Calculations on Cu16Hg8Si7PoTe32 [Cm] with HSEsol yield a ΔH_f of -0.19 eV/atom.
With r2SCAN, we obtain for Mo₄SiB₄ [P-4m2] a ΔH_f of -0.41 eV/atom.
With PBEsol, we obtain for LiMgCuAl [F-43m] a ΔH_f of -0.19 eV/atom.
With r2SCAN, we obtain for MgTiOsIr [F-43m] a ΔH_f of -0.50 eV/atom.
Calculations on KAg₃Zn₂Cl₈ [P2₁/m] with r2SCAN yield a ΔH_f of -1.18 eV/atom.
Calculations on Mg₁₀In₂O₁₃ [P-1] (spin-restricted) with r2SCAN yield a ΔH_f of -2.69 eV/atom.
Calculations on CsYCu₂OI₄ [Pmma] with PBEsol yield a ΔH_f of -1.33 eV/atom.
With HSE06+D3, we obtain for chalcopyrite In₀.₅Ga₀.₅P a ΔH_f of -0.39 eV/atom.
Calculations on PdAlO₄ [I4₁md] with r2SCAN yield a ΔH_f of -1.50 eV/atom.
Calculations on Hf₃SnS₈ [P-3m1] with r2SCAN+rVV10 yield a ΔH_f of -1.44 eV/atom.
Calculations on KC₃H₃O₄N₂·H₂O [Pnnm] with r2SCAN yield a ΔH_f of -0.97 eV/atom.
With r2SCAN, we obtain for pyrite-type PtBi₂ a ΔH_f of -0.27 eV/atom.